Formula; Symmetry; System; Method; Remark; Result
orthorhombic MnFeGa₁₂; Amm2, orthorhombic; silicon replacing gallium (SiGa) (next to 1 Fe and 10 Ga), 1 in 24; LDA; doubtful: the cells may differ in a second way, such as a distortion that only some of them made, so their differences needn't come from the stated change; D(E) averaged from about 0.4 eV below to about 0.4 eV above EF 0.392 states/eV per atom
Y₆Al₂C; -; film, in (111) orientation,, about 11 Å thick (on the ordered crystal's own axes), with In for the outermost Al; r2SCAN; -; electron work function 3.6 eV
Nb₈Pd; -; film, in (001) orientation,, about 14 Å thick ({110} on the underlying cubic axes); PBEsol; -; D(E) averaged from about 0.2 eV below to about 0.2 eV above EF 1.137 states/eV per atom
tetragonal TaMnPt₂(100) surface; I4/mmm, tetragonal; 5.8 Å film; HSE03; doubtful: it includes the strain energy of another functional's geometry; surface energy per unit area 2.1 J/m2
trigonal LaAuZnAs₂(112̄0) surface; P3m1, trigonal; 8.6 Å film; vdW-DF2; -; E_vac − E_VBM 4.0 eV
Bi2Se3O10; C2/c; Cd substituting for Bi, 1 in 4; PBEsol+U; -; "total magnetization of the cell 1 μB; largest single-site spin moment (m_max) 0.205 μB"
trigonal Pb₅CdS₆(101̄0) surface; P3̄m1, trigonal; 10.7 Å film; HSE06; -; theoretical smallest valence-to-conduction band gap at the same k-point 1.426 eV
orthorhombic tantalum dioxyfluoride; Imma, orthorhombic; neutral oxygen vacancy defect (VO) (site 1 of 2), 32-atom cell, from the pure elements; SevenNet-0 (machine-learned potential); -; E_form 5.2 eV
tetragonal tetratantalum hafnium pentacarbide; I4/mmm, tetragonal; -; PBEsol; -; "C33 739.5 GPa; C44 184.5 GPa; νH 0.219; vL (polycrystal) 6.627 km s⁻¹; vt (polycrystal) 3.975 km s⁻¹; Debye characteristic temperature from elastic data 585.5 K"
Mg3Pb5S8; Amm2; Be substituting for Mg (site 1 of 2), 1 in 6; r2SCAN; -; ΔE_sub 1.8 eV
tetragonal VRuIr₆; P4/mmm, tetragonal; neutral iridium-on-ruthenium antisite defect (Ir(Ru)), 32-atom cell, from the pure elements; PET-MAD-S 1.6 (machine-learned potential); -; E_form 0.2 eV
tetragonal Ca₄AuZn; P4/mmm, tetragonal; -; r2SCAN; -; D(E) averaged from about 0.2 eV below to about 0.2 eV above EF 0.754 states/eV per atom